DFT results

formula; symmetry; system; method; remark; E_f [eV]
cubic Mg-Sc-Pd-Ni compound MgScPdNi; F-43m; neutral Pd-on-Ni antisite defect, 32-atom cell, from the pure elements; AM05; doubtful: it includes the strain energy of another functional's geometry; -1.12